Simulation summary

With r2SCAN meta-GGA, we obtain for Nb_i migration in ditungsten carbide (space group P-31m, trigonal) a Bader charge of Nb (at the transition state) of 0.82 e, a magnetic moment of Nb (at the transition state) of 0 μB, a relaxation volume (at the transition state) of 20.6 Å³, a shortest Nb-C distance (at the transition state) of 2.23 Å and a shortest Nb-W distance (at the transition state) of 2.49 Å.